First-principles data

r²SCAN on HSE06 geometries gives a Tc-for-Al substitution (Tc_Al) in 2H-aluminum nitride (charge +1, spin 1/2, about Cs symmetry, nucleus: N with 1 Tc at 1.90 Å and 3 Al at 1.92 to 1.95 Å, 1.9 Å from the atom with the most spin) (remark: in a test radical the isotropic part was over 25% off the all-electron value) a ¹⁴N Fermi contact hyperfine constant of 2.54 MHz and an axial part b of the ¹⁴N hyperfine interaction (A∥ = a_iso + 2b) of 3.95 MHz. r²SCAN on HSE06 geometries gives a Pd-for-Ga substitution (Pd_Ga) in wurtzite gallium nitride in No. 186 (charge +1, spin 1, about C3v symmetry, nucleus: N with 4 Ga at 1.93 to 1.95 Å, 4.92 Å from the atom with the most spin, mean of 6 alike) (remark: in a test radical the isotropic part was over 25% off the all-electron value) a ¹⁴N Fermi contact hyperfine constant of 1.98 MHz and an axial part b of the ¹⁴N hyperfine interaction (A∥ = a_iso + 2b) of 0.67 MHz. hybrid DFT (HSE06) predicts that an Al–N defect pair (Al_B–N_B) in hexagonal boron nitride (at the measured lattice, charge +1, spin 1/2, about C1 symmetry, nucleus: N with 3 B at 1.42 to 1.45 Å, 2.89 Å from the atom with the most spin) has a ¹⁴N Fermi contact hyperfine constant of 1.20 MHz, an axial part b of the ¹⁴N hyperfine interaction (A∥ = a_iso + 2b) of 1.62 MHz, an e²Qq/h (¹⁴N) of -0.22 MHz, a nuclear quadrupole coupling asymmetry η of 0.89, a site spin magnetisation (Voronoi-cell integration) of 0.029 electrons and a s-orbital spin population in the atom's PAW sphere of 0.001 electrons.